DFT results

Cu5Ni2 (C2/m, No. 12), under biaxial strain of +1.2% in the (001) plane by EAM (force field) -> strain energy Es 1.946 meV/atom, mean in-plane stress (negative in compression) 2.146 GPa
Ti3TaC4 (Pm-3m, No. 221) by DFT (PBE) -> E_form -0.9 eV/atom
Al5Ti3 (Pmmm, No. 47), under biaxial strain of +3% in the (010) plane by EAM (force field) -> volume 18 Å^3/atom
Bi2Se2Te, sheet, -1.6% biaxial strain in its plane by RPBE+D3 -> electron affinity 4.5 eV